Formula & Symmetry & Method & avg. distance from Y to its 16 NNs [Å] \\
\hline
Mg2LaYPd2Si4 & C222 & r²SCAN & 3.280 \\